Calculated properties

PdNi3GeSi3 (space group Pm), (100) in-plane biaxial strain of -0.75%
functional: PET-OMat-S (machine-learned potential)
volume: 13.2 Å^3/atom